Simulation summary

| crystal | case | functional | remark | result |
|---|---|---|---|---|
| 4H-silicon carbide | Mg_Si–C_Si, Si_k–Si_k site pair, M(q = -1) = 1 μ_B, M(q = -2) = 0 μ_B | HISS | - | total mass-weighted distortion ΔQ (-1/-2) 0.84 amu^½ Å; largest atomic displacement between the -1 and -2 charge states 0.08 Å |
| diamond cubic silicon | Te_Si–Pt_Si, total magnetic moment 1 μB for q = +1 and 0 μB for q = 0 | r2SCAN | the spin is unsure | total mass-weighted distortion ΔQ (+1/0) 2.84 amu^½ Å; largest atomic displacement between the +1 and 0 charge states 0.14 Å |